Simulation summary

| formula | space group | functional | enthalpy of formation [eV atom⁻¹] |
|---|---|---|---|
| Pd6AsS | P21/c, no. 14 | HSE | -0.41 |
| Ga2SbP | I-42d, no. 122 | r2SCAN+rVV10 | -0.33 |
| GeNb4Se8 | P63mc | r2SCAN+rVV10 | -0.89 |
| BaBi4Ti4O15 | Cmc21, no. 36 | r²SCAN | -2.51 |